Calculated properties

## bare NiSi (010) substrate (Pnma axes, b < a, c), intact adsorbed ZrCp(NMe2)3, coverage 0.44 per nm²
r2SCAN on r2SCAN+rVV10 geometries results
remark: the thin slab distorts; the surface is metastable, as it has a lower form; partly dissociated, with a bond stretched by over 18%
work function with the adsorbate: 3.69 eV

## pristine C54 TiSi₂(001), intact adsorbed NH, coverage 0.64 per nm²
r2SCAN on r2SCAN+rVV10 geometries results
remark: the thin slab distorts; the surface is metastable, as it has a lower form
work function with the adsorbate: 3.59 eV

## bare Ta(110), intact adsorbed HfCl4, coverage 0.81 per nm²
r2SCAN on r2SCAN+rVV10 geometries results
remark: partly dissociated, with a bond stretched by over 18%
work function with the adsorbate: 4.19 eV

## bare (111)-oriented iridium surface, intact adsorbed Ta(NtBu)(NEt2)3, coverage 0.63 per nm²
r2SCAN on r2SCAN+rVV10 geometries results
work function with the adsorbate: 3.63 eV

## bare (110)-oriented tungsten surface, adsorbed product of the step NH3 → NH2* + H* (NH3 dissociates at a bond to H), coverage 0.88 per nm²
r2SCAN on r2SCAN+rVV10 geometries results
remark: the product may have lower forms
work function with the adsorbate: 4.52 eV

## bare (111)-oriented copper surface, adsorbed product of the step BH3 → BH2* + H*, coverage 1.14 per nm²
r2SCAN on r2SCAN+rVV10 geometries results
remark: the product may have lower forms
work function with the adsorbate: 4.90 eV